DFT results

tetragonal SnLaAsP [No. 129] (no spin) was studied in DFT-r2SCAN, where its volume equals 27 Å³ per atom. monoclinic OsFeNa<sub>2</sub>O<sub>6</sub> [No. 14] was studied in DFT-r2SCAN, where its largest local moment equals 3.77 μ_B, its magnetization equals 0.43 T, its magnitude of the spin polarization at the Fermi level equals 100 % and its min(E<sub>non</sub>-FM) − E<sub>FM</sub> equals 22 meV per magnetic atom.